Computed values

| formula | space group | system | functional | remark | formation energy [eV] |
|---|---|---|---|---|---|
| Nb₂ZrSnS₈ | #10 | neutral Nb self-interstitial, 24-atom simulation cell, with respect to the elemental phases | SG4 | doubtful: it includes the strain energy of another functional's geometry | -1.8 |
| Au7CuSn8 | P-3m1 | neutral Au-on-Sn antisite (site 3 of 4), 48-atom cell, from the pure elements | r²SCAN | doubtful | 0.3 |
| Ni₂LaGeN | #15 | neutral N vacancy, 30-atom simulation cell, with respect to the elemental phases | PET-OMat-S (machine-learned potential) | - | 1.3 |
| Ti2Ta3Ge3 | P63/mcm | neutral Ti-on-Ta antisite, 32-atom cell, from the pure elements | LDA | doubtful: it includes the strain energy of another functional's geometry | -0.9 |
| Cu₄Ca₂Si₃P | #99 | neutral Cu vacancy (next to 2 P and 2 Si), 30-atom simulation cell, with respect to the elemental phases | r²SCAN+D3(BJ) | - | 1.1 |
| SiAsS | - | neutral As on the S site in a sheet, 36-atom simulation cell, with respect to the elemental phases | PBEsol | - | 2.1 |
| B₆N₅P | #25 | neutral P vacancy, 48-atom simulation cell, with respect to the elemental phases | r²SCAN+D3(BJ) | doubtful: it includes the strain energy of another functional's geometry | 1.0 |
| In₃RhMg₂ | #51 | neutral Mg vacancy (10-fold site), 24-atom simulation cell, with respect to the elemental phases | r²SCAN+D3(BJ)-ATM | doubtful: it includes the strain energy of another functional's geometry | 1.3 |
| Ta2Nb2TiC5 | R3m | neutral Ta-on-Nb antisite (site 1 of 2), 40-atom cell, from the pure elements | PBEsol | - | -0.1 |
| HfCrFeAl | F-43m | neutral Hf vacancy, 32-atom cell, from the pure elements | PBEsol | - | 1.8 |
| InAl6P4As3 | R3m | neutral As-on-Al antisite (site 3 of 6), 42-atom cell, from the pure elements | PBEsol | doubtful: it relaxed to a cell whose proportions differ from the given one's by over 8% | 2.4 |
| Ba2Pd4Zn3Ga | P-4m2 | neutral Ga interstitial, 30-atom cell, from the pure elements | PBEsol | - | 0.9 |
| SnGe₁₅ | #38 | neutral Ge vacancy (site 4 of 11), 32-site supercell, μ_Sn at the Sn-rich limit | PET-OMat-S (machine-learned potential) | - | 2.3 |
| Al₂GaYN₄ | #6 | neutral N vacancy (next to 1 Al, 2 Ga and 1 Y), 32-atom simulation cell, with respect to the elemental phases | HSE06 | - | 3.0 |
| Cu₃Gd₃Sb₄ | #220 | neutral Cu vacancy, 40-atom simulation cell, with respect to the elemental phases | r²SCAN | - | 0.4 |
| TlGeVCl6 | P312 | neutral H interstitial, 27-atom cell, from the pure elements | r²SCAN | - | 0.6 |